r2SCAN+rVV10 run on Rb₃Li₄Mg₄H₅F₁₀ (space group Amm2) finished: ΔEf = -2.43 eV/atom
DFT (PBEsol) run on NbAl₂ (space group I4/mmm) finished: ΔEf = -0.12 eV/atom
DFT (r2SCAN) run on HfB (space group I4₁/amd) finished: ΔEf = -0.73 eV/atom; vs measured: HfB (phase not stated): formation enthalpy = -47 kcal/mol (298 K)
DFT (PBEsol) run on MgHf₂Ir₄Cd (space group I4₁/amd) finished: ΔEf = -0.64 eV/atom